Calculated properties

r²SCAN predicts that Ga2La [P6/mmm] has a reflectance at 450 nm of 47 %, a reflectance at 550 nm of 43 %, a reflectance at 633 nm of 44 % and a reflectance at 650 nm of 45 %.
r²SCAN gives Ir4SrP3 [P4/mmm] a reflectance at 450 nm of 47 %, a reflectance at 550 nm of 48 %, a reflectance at 633 nm of 49 % and a reflectance at 650 nm of 49 %.
r²SCAN predicts that In20Ni11Y4 [C2/m] has a reflectance at 450 nm of 52 %, a reflectance at 550 nm of 52 %, a reflectance at 633 nm of 54 % and a reflectance at 650 nm of 54 %.
r²SCAN gives Pt5Pd5Ca2 [Pmmm] a reflectance at 450 nm of 62 %, a reflectance at 550 nm of 64 %, a reflectance at 633 nm of 66 % and a reflectance at 650 nm of 66 %.
r²SCAN predicts that Ca2Zn [I4/mcm] has a reflectance at 450 nm of 70 %, a reflectance at 550 nm of 83 %, a reflectance at 633 nm of 84 % and a reflectance at 650 nm of 83 %.
r²SCAN gives AgCu3Pd3 [P63/m] a reflectance at 450 nm of 56 %, a reflectance at 550 nm of 59 %, a reflectance at 633 nm of 62 % and a reflectance at 650 nm of 63 %.
r²SCAN gives Mg5In6Ga [Immm] a reflectance at 450 nm of 87 %, a reflectance at 550 nm of 86 %, a reflectance at 633 nm of 85 % and a reflectance at 650 nm of 85 %.
r²SCAN predicts that Ga3Zn4PdCa2 [P-4m2] has a reflectance at 450 nm of 56 %, a reflectance at 550 nm of 65 %, a reflectance at 633 nm of 62 % and a reflectance at 650 nm of 64 %.
r²SCAN gives Ga2Au6Ge [C2/m] a reflectance at 450 nm of 70 %, a reflectance at 550 nm of 74 %, a reflectance at 633 nm of 76 % and a reflectance at 650 nm of 76 %.
r²SCAN gives Ga2PtSr [Cmcm] a reflectance at 450 nm of 41 %, a reflectance at 550 nm of 58 %, a reflectance at 633 nm of 61 % and a reflectance at 650 nm of 60 %.
r²SCAN predicts that CrMnCoSi [F-43m] has a reflectance at 450 nm of 57 %, a reflectance at 550 nm of 54 %, a reflectance at 633 nm of 49 % and a reflectance at 650 nm of 50 %.
r²SCAN predicts that Mn2CuGeS4 [I-42m] has a reflectance at 450 nm of 27 %, a reflectance at 550 nm of 23 %, a reflectance at 633 nm of 28 % and a reflectance at 650 nm of 29 %.